First-principles data

With DFT-HSE06, we obtain for the molybdenum–gallium complex (Mo_In–Ga_In) in bixbyite In2O3 (charge +2, spin 1/2, on the In site with 6 O at a mean 2.19 Å and the In site with 6 O at a mean 2.19 Å, about C1 symmetry, nucleus: In with 6 O at 2.11 to 2.30 Å, 3.37 Å from the atom with the most spin) (remark: the isotropic part lacks core polarization) a ¹¹⁵In isotropic hyperfine constant of 199 MHz and an axial hyperfine parameter b for indium-115 (with A∥ = a + 2b) of 4.76 MHz.
With PBEsol on HSE06 geometries, we obtain for arsenic replacing indium (As_In) in cubic InP (F-43m) (charge +1, spin 1/2, about Td symmetry, nucleus: In with 4 P at 2.56 Å, 4.97 Å from the atom with the most spin, mean of 12 alike) (remark: the isotropic part lacks core polarization) a ¹¹⁵In isotropic hyperfine constant of -3.51 MHz and an axial hyperfine parameter b for indium-115 (with A∥ = a + 2b) of -0.12 MHz.